| Compound | Space group | Case | Method | Remark | Result |
|---|---|---|---|---|---|
| Cu5S4 | I-42m | - | r2SCAN | - | B0 90 GPa |
| Ca1 In4 Rh1 | Pmma, No. 51 | - | r2SCAN | - | majority-minus-minority spin polarisation of the current 0.00 %; ħω_p (minimum over directions) 3.06 eV; highest Drude plasma frequency along any direction 4.44 eV; ρλ 29.5 10⁻¹⁶ Ω m²; ρλ along the best axis 20.2 10⁻¹⁶ Ω m²; ρ × λ (worst-case axis) 41.5 10⁻¹⁶ Ω m² |
| Cu1 Hf4 N2 | Cmcm, No. 63 | - | r2SCAN | - | average volume per atom 14.6 Å3/atom |
| alpha-LuAlB4 | - | - | r2SCAN | - | ρλ 23.2 10⁻¹⁶ Ω m²; ρλ along the best axis 14.3 10⁻¹⁶ Ω m²; ρ × λ (worst-case axis) 34.4 10⁻¹⁶ Ω m²; majority-minus-minority spin polarisation of the current 0.00 % |
| Cu1 Re4 Ti5 | P4/mmm, No. 123 | gap: HSE06, wavelength: 365, period: 100, width: 30, height: 200 | r2SCAN, with independent particles | - | film refractive index at 365 nm 3.78; k (film, λ = 365 nm) 2.79 |
| Pm6BiO12 | R-3 | - | r2SCAN | 4f moments left out | site magnetic moment (max.) 0.17 μB; saturation magnetic polarisation Js 0.04 T; spin polarization ratio at the Fermi energy (absolute value) 100 %; energy of the lowest non-ferromagnetic order relative to the ferromagnetic state 15 meV per magnetic atom |
| S1 Y2 Zn1 | Cmcm, No. 63 | - | isotropic Eliashberg theory in r2SCAN | - | isotropic Migdal–Eliashberg critical temperature 1.0 K |
| ordered CdTe0.75S0.25 | Pmm2, No. 25 | - | perturbation theory (r2SCAN) | - | ε∞ used in AMSET 7.1 |